DFT results

r²SCAN on HSE06 geometries gives N on O's site next to Sr on Hf's site in HfZrO4 (Pc) (polar orthorhombic phase, Hf and Zr in alternate (001) planes, charge +2, spin 1/2, on the O site with 2 Hf and 1 Zr at a mean 2.11 Å, about C1 symmetry, nucleus: Sr with 7 O at 2.26 to 2.79 Å and 1 N at 2.53 Å, part of the defect, 2.53 Å from the atom with the most spin) (remark: the isotropic part lacks core polarization) an a_iso(⁸⁷Sr) of 1.41 MHz and a b(⁸⁷Sr) (hyperfine convention A∥ = a + 2b) of -0.58 MHz.
r²SCAN on HSE06 geometries predicts that Sr on Zr's site next to Ta on Zr's site in monoclinic ZrO2 (P21/c) (charge -2, spin 1/2, about C1 symmetry, nucleus: Sr with 7 O at 2.29 to 2.48 Å, part of the defect, 3.36 Å from the atom with the most spin) (remark: the isotropic part lacks core polarization) has an a_iso(⁸⁷Sr) of 0.16 MHz and a b(⁸⁷Sr) (hyperfine convention A∥ = a + 2b) of -0.12 MHz.